Computed values

Ti2ZnNi3Al2 (space group P-4m2) by MACE-MPA-0 (machine-learned potential) => c44 89.18 GPa, Poisson's ratio (Voigt–Reuss–Hill average) 0.337, longitudinal sound speed in the polycrystalline material 5.975 km s⁻¹, transverse elastic wave velocity in the polycrystal 2.966 km s⁻¹, ΘD (elastic) 419.6 K
La2ScAu (space group P4mm) by PET-OMat-S (machine-learned potential) => c44 25.03 GPa, Poisson's ratio (Voigt–Reuss–Hill average) 0.287, longitudinal sound speed in the polycrystalline material 2.896 km s⁻¹, transverse elastic wave velocity in the polycrystal 1.582 km s⁻¹, ΘD (elastic) 172.3 K